compound & case & method & remark & quadrupole coupling C_Q of ¹⁷O [MHz] & field-gradient asymmetry η \\
\hline
amorphous InGaZnO$_4$ (a-InGaZnO$_4$) & O atom (neighbours Zn at 2.04 Å (which has 4 O), In at 2.08 Å (4 O), In at 2.29 Å (6 O), In at 2.45 Å (5 O); 2.83 Å from the defect) at an O vacancy holding one H (charge +1; as H on metal; the missing O was bonded to 1 In and 2 Zn; nearest metals Zn at 2.0 Å, In at 2.1 Å, Zn at 2.3 Å, Ga at 2.8 Å and Ga at 3.0 Å) & DFT (r2SCAN) & such values missed their lab check; a learned potential made the glass & 3.15 & 0.64 \\